YLa5O9 in P31m, #157 was studied in SevenNet-0 (machine-learned potential), where its ΔEf equals -3.47 eV/atom. CdMg4SSe4 in I-4m2 was studied in vdW-DF-cx (remark: doubtful: it includes the strain energy of another functional's geometry), where its ΔEf equals -1.20 eV/atom. Within HSE06, ZnLaSi in I4_1md, #109 is found to have a ΔEf of -0.70 eV/atom. Within LDA, Ga2Li2Se3Te in C2, #5 is found to have a ΔEf of -0.81 eV/atom. TiTaSiC3 in P3m1, #156 was studied in HSE06, where its ΔEf equals -0.11 eV/atom. Within rMS-RPBEl, SrAgBi in P-6m2 (remark: doubtful: it includes the strain energy of another functional's geometry) is found to have a ΔEf of -0.60 eV/atom. NaRbBi2O4 in C2 was studied in r2SCAN, where its ΔEf equals -1.43 eV/atom. AlGa3As4 in Pmm2, #25 was studied in r2SCAN, where its ΔEf equals -0.50 eV/atom. Within r2SCAN, CuLuNO in P4/mmm, #123 is found to have a ΔEf of -1.42 eV/atom. Zn2CdMgS4 in Amm2, #38 was studied in r2SCAN+D3(BJ)-ATM, where its ΔEf equals -1.14 eV/atom. Within r2SCAN+SOC, PdHf8 in I4/mmm, #139 is found to have a ΔEf of -0.03 eV/atom. Pt3Y2Ca in P4/mmm, #123 was studied in PBEsol, where its ΔEf equals -1.07 eV/atom. Within HSE06, AgTi2As3 in P-4m2 is found to have a ΔEf of -0.50 eV/atom. Al2NP in Pmc2_1, #26 was studied in WC, where its ΔEf equals -0.86 eV/atom. Within LDA, SrCd4Se2S3 in Immm (remark: doubtful: it includes the strain energy of another functional's geometry) is found to have a ΔEf of -0.82 eV/atom. Sc2YLaGe2O10 in C2, #5 was studied in LDA, where its ΔEf equals -3.20 eV/atom. Within SG4, AgTi6Te2 in P-62m, #189 is found to have a ΔEf of -0.33 eV/atom. Within PBEsol, TaCaO3 in R3c, #161 is found to have a ΔEf of -2.90 eV/atom. CaY2Zn2Au in I4mm was studied in r2SCAN, where its ΔEf equals -0.53 eV/atom. NbTa3As4O4 in P1, #1 was studied in PBEsol, where its ΔEf equals -1.30 eV/atom. Within LDA, TaNaO2 in P6_3/mmc, #194 is found to have a ΔEf of -2.60 eV/atom. Sr4Zn2SbAsBi2 in Cm was studied in r2SCAN, where its ΔEf equals -0.96 eV/atom. Ga2Co3V in P4/mmm, #123 was studied in r2SCAN, where its ΔEf equals -0.14 eV/atom. Ta2W in P4/nmm was studied in HSE06, where its ΔEf equals -0.05 eV/atom. Sr4Zn in Pm-3m was studied in HSE06, where its ΔEf equals 0.02 eV/atom. Within HSE06, In4Al2PSb5 in P3m1 (remark: doubtful: it includes the strain energy of another functional's geometry) is found to have a ΔEf of -0.20 eV/atom. Within LDA, MoZnSrBaO6 in F-43m, #216 is found to have a ΔEf of -2.85 eV/atom. Within PBEsol, TiRh2Sn in I4/mmm is found to have a ΔEf of -0.77 eV/atom. Al2RhNi in Fm-3m, #225 was studied in r2SCAN, where its ΔEf equals -0.86 eV/atom. Within PBEsol+D3(BJ), CsLi5Bi2 in P3m1 is found to have a ΔEf of -0.50 eV/atom. Within mBEEF, BiAuKRb in Ama2, #40 is found to have a ΔEf of -0.54 eV/atom. Within r2SCAN, Sr2Ga2Al2Te5S3 in P1 is found to have a ΔEf of -1.14 eV/atom.